Task: estimate the PBEsol (partly with r2SCAN force constants) + T-matrix and Boltzmann transport result for interstitial Fe in MgO in Fm-3m (charge +3, 5 unpaired electrons, no free-carrier scattering) (remark: the same calculation in r2SCAN missed its lab check on dopants that give free carriers; the defect's scattering is probably a little low; leaves out scattering by the defect's spin or reorientation).
Answer: lattice thermal conductivity (LTC) with 1 × 10^17 defects/cm^3 at T = 300 K 54.1 W/(m K), phononic thermal conductivity at 300 K with 1 × 10¹⁸ defects per cubic centimeter 53.4 W/(m K), lattice thermal conductivity (LTC) with 1 × 10^19 defects/cm^3 at T = 300 K 48.2 W/(m K), κ_L at 300 K with 1 × 10²⁰ defects/cm³ 29.3 W/(m K) and κ_ph (T = 300 K, n_def = 1 × 10²¹ cm⁻³) 11.1 W/(m K)